## the reaction COOH* → CO* + OH* on Al-terminated NiAl(100)
harmonic transition-state theory on optB88-vdW//rev-vdW-DF2 results
remark: the same calculation in rev-vdW-DF2 missed its lab check on barriers
decadic logarithm of the forward rate coefficient in s⁻¹ at 200 °C: 7.3
decadic logarithm of the forward rate coefficient in s⁻¹ at 300 °C: 8.3
decadic logarithm of the forward rate coefficient in s⁻¹ at 400 °C: 9.1
common logarithm of the rate constant of the back reaction in s⁻¹ per site, at 300 °C and unit coverages: -4.4

## splitting of chemisorbed SiF3I into adsorbed SiF2I and a fluorine adatom on Si-terminated Mo5Si3(110)
optB88-vdW//rev-vdW-DF2 results
remark: not checked against measurements
energy of reaction with all species adsorbed separately: -0.61 eV

## splitting of chemisorbed CH3O into adsorbed CH3 and an oxygen adatom on Al-terminated Ni2Al3(10-11)
rev-vdW-DF2 results
remark: not checked against measurements
energy of reaction with all species adsorbed separately: -1.54 eV

## amorphous oxide with a metal composition of In:Ga:Zn = 1:1:4, O atom (neighbours Ga at 1.89 Å (which has 4 O), Zn at 1.95 Å (4 O), Zn at 2.12 Å (5 O), Zn at 2.17 Å (4 O)), quenched, defect-free, sample ID 5, 1 eV broadening applied, energy calibrant: measured ZnO peak
r²SCAN with a full core hole results
remark: not checked against measurements; a learned potential made the glass
σ_peak (O K-edge absorption, 1st of 2 peaks): 1.16 Mb
σ_peak (O K-edge, 2nd of 2 peaks): 1.17 Mb

## one chlorine atom on suspended monolayer 1H-MoS2 with a single top-side sulfur vacancy
r²SCAN+rVV10 results
remark: bonds of the sheet break open; new bonds form within the sheet; the guest pulls one of the sheet's atoms from its place; the atom probably desorbs more easily than it passes
zero-point correction to the barrier to pass through the sheet from where it lands (from above): 0.00 eV

## gaseous ZnHPh, name: hydrido(phenyl)zinc
CCSD(T)//ωB97X-D3(BJ) results
remark: not checked against measurements; the ion is at best metastable
adiabatic electron affinity: -0.21 eV
vertical detachment energy (VDE) of the anion: 0.60 eV

## a-In-Zn-O (cation ratio In:Zn = 2:1), O atom (bonded to 1 In and 3 Zn; 2.75 Å from the defect) at interstitial H (charge +1; as a hydroxyl; nearest metals Zn at 2.3 Å, Zn at 2.4 Å, In at 2.7 Å, Zn at 2.9 Å and In at 2.9 Å)
r²SCAN results
remark: such values missed their lab check; a learned potential made the glass
¹⁷O C_Q: 4.29 MHz
ηQ: 0.20

## cleavage of the Ge–O bond by H3PO4 in water for the GeH(SiH3)2-OH cluster model of SiGe, associative pathway, 3 additional explicit waters, etchant concentration 1 mol/L
r²SCAN-D4/SMD//B3LYP-D4 results
remark: this method missed its lab check; the change with temperature is unreliable
log10 of the Eyring rate constant per bond (s⁻¹) at 80 °C and 1 M etchant: 5.5
log10 of the Eyring rate constant per bond (s⁻¹) at 160 °C and 1 M etchant: 5.1

## sulfur-for-selenium substitution paired with a neighbouring selenium vacancy within the same selenium sublayer of free-standing 1L 2H-WSe2
rev-vdW-DF2 results
remark: a lower bound, as the guest's own compounds aren't counted; not checked against measurements
formation enthalpy of the neutral defect, ΔHf(q = 0), W-rich, S chemical potential set by α-S: 0.71 eV
formation enthalpy of the neutral defect, ΔHf(q = 0), Se-rich, S chemical potential set by α-S: 2.19 eV

## monoclinic HfO2 [P21/c], Sn on Hf's site next to Zr on Hf's site, charge -2, atom: O with 1 Zr at 1.98 Å, 1 Hf at 2.08 Å and 1 Sn at 2.17 Å, 2.0 Å from the defect
r²SCAN results
ground-state Bader charge of O: -1.29 e
Δq_Bader(O) relative to the pristine bulk: 0.00 e

## a-Ga-Zn-O (cation ratio Ga:Zn = 1:1), O atom (bonded to 3 Ga; 3.28 Å from the defect) at an O vacancy (charge 0; the missing O was bonded to 1 Ga and 2 Zn; nearest metals Zn at 1.4 Å, Ga at 1.7 Å, Zn at 1.9 Å, Ga at 3.1 Å and Ga at 3.4 Å)
HSE06 on r²SCAN geometries results
remark: such values missed their lab check; a learned potential made the glass
¹⁷O C_Q: 6.10 MHz

## alpha-Al2O3 [R-3c], interstitial Cu, net spin 1 μB at charge +2 and 0 μB at charge +1
DD-r²SCAN results
double donor level (+2/+1) above Ev: 4.16 eV
double donor level (+2/+1) below Ec: 5.99 eV

## Ru(0001) with one fcc-bound H atom per top-layer Ru atom, N atom (in a molecule with no bond to the surface; bonded to N and C) of intact adsorbed benzotriazole, at a coverage of 0.99/nm²
RPBE ΔSCF on r²SCAN+rVV10 geometries results
remark: its lab check passed, but had no case like this; a charge-transfer final state, so the main line may lie higher
N 1s core-level binding energy relative to EF (calibrated against one experimental peak): 398.70 eV

## amorphous ZnSnO3, reaction Zn-O + H2O → Zn-OH + H-O of one molecule with one Zn-O bond, lowest found in a search over such bonds
r²SCAN+rVV10 results
remark: this method missed its lab check on reaction energies; a learned potential made the glass; the search is unsure in glasses with a metal; the attacked bond doesn't fully break
E(product) − E(empty glass) − E(free molecule): -0.42 eV

## (0001) face of beta-Si3N4 carrying 6.0 NH2 sites and 6.0 NH sites per nm², band of the rock of NH2 bonded to Si (the lower in wavenumber of 2 such; one mode per cell) at the reacting site after the step Ru(chd)(CO)3 → Ru(chd)(CO)2* + CO (chd = 1,3-cyclohexadiene), 1.5 nm² surface cell
r²SCAN+rVV10 results
remark: such values missed their lab check in r2SCAN+rVV10; the product may have lower forms
harmonic vibrational wavenumber ν̃: 841 cm⁻¹
harmonic frequency with H replaced by D: 680 cm⁻¹

## H-terminated Si(110) (one H per surface Si atom), etch step Br2(g) → Br (held as an anion, near the surface but with no covalent bond to it) + Br (on a further Si and its neighbour Si), with the surface's Si-Si parted (the first reaction of Br2 near the Si-Si chain bond of (*Si)(*SiH)2SiBr), cell area 1.25 nm²
r²SCAN+rVV10 results
change in the slab's outward dipole per simulation cell on going from the unreacted surface to the saddle point: -0.76 e Å
Hirshfeld partial charge on the reacting silicon in the transition state: 0.08 e
change in the slab's outward dipole per simulation cell from the unreacted surface to the products before desorption: -0.84 e Å

## a-In-Ga-O (cation ratio In:Ga = 2:1), In atom (with a share of the trapped electrons; neighbours O at 2.07, 2.19, 2.25 and 2.28 Å; nearest metal Ga at 2.68 Å; 1.69 Å from the defect) at an O vacancy (charge 0; the missing O was bonded to 2 In and 2 Ga; nearest metals In at 1.7 Å, Ga at 1.7 Å, In at 2.1 Å, Ga at 2.9 Å and Ga at 3.6 Å)
LAK ΔSCF on r²SCAN geometries results
remark: not checked against measurements; a learned potential made the glass; includes a lasting rearrangement of the glass
In 3d BE shift vs. mean In BE of the defect-free film: -0.14 eV

## Janus monolayer PbGeTe2 of SnS type with Ge–Te in the top sublayer and Pb–Te in the bottom sublayer, undistorted form, lattice and atoms fully relaxed
r²SCAN results
remark: not checked against measurements
energy referenced to the polar state: 119.68 meV per 4-atom cell

## solid Mn(C13H23)2 (C13H23 has SMILES C=C(C=C([CH2-])C(C)(C)C)C(C)(C)C), molecular crystal in the C2/c structure, primitive cell of 4 formula units
r²SCAN+rVV10//rev-vdW-DF2 results
remark: the same calculation in rev-vdW-DF2 missed its lab check on differences between like compounds
sublimation energy excluding zero-point and thermal contributions: 145.3 kJ/mol
approximate solid-to-gas enthalpy change at 298 K (static energy change − 2RT): 140.4 kJ/mol

## hexagonal La2O3 [P-3m1], H(i)–O(i), charge +1, at a 6-fold site of O, C1 symmetry, local vibrational mode: the 4th highest of 4, a bend or wag of H across its bond to O
r²SCAN results
remark: may lie within the host's longitudinal optical band
ω_harm: 570 cm⁻¹

## bare amorphous InGaZnO4, F atom (in ClF2; bonded to Cl) of reacted ClF3 (split into ClF2 (on In and O) and F (on Zn)), coverage 0.86 per nm²
HSE06 ΔSCF on r²SCAN+rVV10 geometries results
remark: not checked against measurements; one small patch, and a learned potential made the glass; other products may be lower; less sure, as electrons probably drifted into a level that the hole pulls down
F 1s core-level shift vs. the mean of the 3 F atoms bonded to Cl in gas-phase ClF3: -0.79 eV

## encounter complex in the gas-phase protolytic reaction of PtF6 with PH3 yielding Pt(PH2)F5 and HF, spin triplet
ωB97X-D3(BJ) results
r(H–F) for the bond made in the reaction: 2.43 Å
MBO(H–F) for the bond formed during the reaction: 0.00

## amorphous Si40O70 (SiOₓ, x = 1.75), one NH3 molecule, at one cell's bottleneck, in a ring of 8 Si and 8 O atoms, centred 2.12 Å from the nearest atom of the undisturbed glass, closest contact H to O 2.26 Å, at the transition state
r²SCAN+rVV10 results
remark: the glass is a bond-switching model
highest harmonic vibrational wavenumber of the guest in the rigid glass: 3630 cm⁻¹
guest harm. vib. freq. (2nd highest, glass fixed): 3610 cm⁻¹
3rd highest harmonic vibrational wavenumber of the guest in the rigid glass: 3490 cm⁻¹
4th highest harmonic frequency from the guest-only partial Hessian: 1660 cm⁻¹
5th highest harmonic frequency from the guest-only partial Hessian: 1630 cm⁻¹
6th highest harmonic frequency from the guest-only partial Hessian: 1090 cm⁻¹

## α-GeSe [Pnma], Au on Ge's site, in the growth that favours it most, with chemical potentials relative to the elements of 0 eV for Au and 0 eV for Ge
r²SCAN+rVV10 with HSE06 band edges results
remark: not checked against measurements
formation energy in the +3 charge state with the Fermi level at the valence band maximum: 2.23 eV
formation energy in the 0 charge state with the Fermi level at the valence band maximum: 1.47 eV
formation energy in the -1 charge state with the Fermi level at the valence band maximum: 1.52 eV
formation energy in the -2 charge state with the Fermi level at the valence band maximum: 2.73 eV
formation energy in the -3 charge state with the Fermi level at the valence band maximum: 3.72 eV
defect formation enthalpy with the Fermi energy at midgap: 0.85 eV